Simulation summary

## bare Al(111) surface, band of the rock of CH2 bonded to C and Ru (mixed with the rock of CH3 bonded to C; twist of CH2 bonded to C and Ru; the lower in wavenumber of 2 such; one mode per cell) at the reacting site after the step Ru(dmbd)(CO)3 → Ru(dmbd)(CO)2* + CO* (dmbd = 2,3-dimethylbutadiene), supercell cross-section 1.1 nm²
rev-vdW-DF2 results
remark: not checked against measurements; the product may have lower forms
per-cell infrared absorption intensity for light polarized normal to the surface: 0.4 km/mol

## m-ZrO2, C_O–Ge_Zr center, charge +1, spin 1/2, on the O site with 4 Zr at a mean 2.21 Å, about C1 symmetry, nucleus: O with 3 Zr at 2.09 to 2.18 Å, 2.73 Å from the atom with the most spin
DFT-HSE06 results
remark: this charge is never the stable one
p-orbital spin population in the atom's PAW sphere: 0.013 electrons

## hydroxylated (0001) slab of wurtzite ZnO (bridging OH: 5.6 nm⁻²), O atom (bonded to H and O, and to Zn of the surface; donating an H bond to O; one of 2 alike) of intact adsorbed H2O2, coverage 0.92 × 10¹⁴ cm⁻²
r2SCAN on r2SCAN+rVV10 geometries results
remark: the slab has an unscreened polarization field; at best metastable, as a reacted form is lower; a bond of the surface opens
ground-state QTAIM charge of O: -0.69 e
peak-to-peak variation of the initial-state oxygen 1s shift among like atoms: 0.07 eV

## P42/nmc tetragonal Hf0.5Zr0.5O2:(Sc,H), Sc on 6.25% of cation sites, H on 3.12% of anion sites, zero stress, one Hf15Zr15Sc2O62H2 special quasirandom structure (SQS)
DFT (LDA) results
remark: the same calculation in r2SCAN+rVV10 missed its lab check
ΔE relative to the polar Pca2_1 phase: 34.2 meV per formula unit

## GaP (space group F-43m, No. 216), Si substituting for P at the P-core 60° perfect dislocation, Burgers vector 1/2⟨110⟩, line along ⟨110⟩, glide plane (111), core structure: glide set, with a 5/7 ring and a single period, one defect per 15.4 Å of line
DFT-r2SCAN results
nearest-neighbor distance of Si at the dislocation core, charge state +1: 2.21 Å
q_Löwdin(Si) at the dislocation core, defect charge q = +1: 0.16 e
distance of the lowest-energy site from the dislocation core centre, charge state +1: 0.9 Å
excess Voronoi cell volume in the defect-free core at its preferred segregation site (charge state +1): 6.5 %

## amorphous oxide of Ga and Zn in the atomic ratio 5:1, O atom (bonded to 3 Ga; 2.12 Å from the defect) at an O vacancy (charge +2; the missing O was bonded to 2 Ga and 2 Zn; nearest metals Ga at 2.2 Å, Ga at 2.4 Å, Zn at 2.5 Å, Zn at 2.8 Å and Ga at 3.4 Å)
DFT-r2SCAN results
remark: not checked against measurements; a learned potential made the glass; without the cell's charged background, about 0.2 eV higher per unit of positive charge; with the core hole its sign may differ
O 1s binding energy shift without final-state effects, relative to the O average in the defect-free film: 0.55 eV
O 1s binding energy shift without final-state effects, relative to the same atom in the absence of the defect: 1.00 eV

## gaseous WOCl4(NCMe), name: (acetonitrile)tetrachlorooxotungsten
binary-encounter-Bethe (BEB) theory on G0W0 levels//ωB97X-D3(BJ) results
remark: not checked against measurements
total electron impact ionisation cross-section at 100 eV: 25.8 Å²
total electron impact ionisation cross-section at 200 eV: 20.4 Å²
total electron impact ionisation cross-section at 500 eV: 11.9 Å²
total electron impact ionisation cross-section at 1000 eV: 7.19 Å²

## amorphous oxide of In and Zn in the atomic ratio 1:3, O atom (bonded to 3 In; 2.75 Å from the defect) at interstitial H (charge +1; as a hydroxyl; nearest metals Zn at 2.3 Å, In at 2.5 Å, In at 2.5 Å, In at 2.7 Å and In at 2.8 Å)
LAK on r2SCAN geometries results
remark: such values missed their lab check; a learned potential made the glass
¹⁷O quadrupolar coupling constant C_Q: 4.25 MHz

## the aqueous conversion of [NbO(C2H3O2)(OH)2(H2O)2] (distorted octahedral, singlet, ligand bound by 1 carboxyl O) to [NbO(C2H3O2)(OH)2(H2O)] (octahedral, singlet, ligand bound by 2 carboxyl O), balanced by liquid water; ligand, in any protonation state: acetate
PBE0-D3(BJ)/SMD//B3LYP-D4 with no outer waters results
remark: not checked against measurements
standard-state Gibbs free energy change (25 °C): -3.4 kJ/mol

## β-Ga2O3 (space group C2/m, No. 12), point defect F_O, O position with three nearest neighbors, two of them Ga on octahedral sites, defect charge +1
r2SCAN + T-matrix results
remark: not checked against measurements; the defect's scattering is probably a little low; a charged defect's resonance can depend on the cell's size
minimum resonant phonon-scattering frequency, sharp or broad, from the phase shifts δ(ω): 6.5 THz

## In-O bond-breaking step in the wet etch of In(OH)2(H2O)-OSi(OH)3 (cluster model of In silicate) by aqueous HF with H3O⁺, extra explicit H2O: 3, etchant: 1 mol/L, preassociated, pathway: metal binds incoming ligand first
LC-ωPBE-D3(BJ)/SMD//B3LYP-D4 results
remark: this method missed its lab check; the change with temperature is unreliable; the metal has fewer neighbors than in many solids, so may react far more easily than its film; the metal may hold too few waters; ωB97M-V's barriers on metals are below measured ones; forms with a further bridge, which can be much lower, were left out
common logarithm of the transition-state theory (TST) rate per bond per second with 1 molar pre-associated etchant at 80 °C: 6.3

## amorphous In-Ga oxide (In:Ga = 1:2), Ga atom (bonded to 4 O; 2.40 Å from the defect) at interstitial H (charge +1; as a hydroxyl; nearest metals Ga at 2.2 Å, Ga at 2.4 Å, Ga at 2.5 Å, In at 2.9 Å and Ga at 3.3 Å)
LAK on r2SCAN geometries results
remark: such values missed their lab check; a learned potential made the glass
quadrupole interaction constant C_Q of the ⁷¹Ga nucleus: 27.1 MHz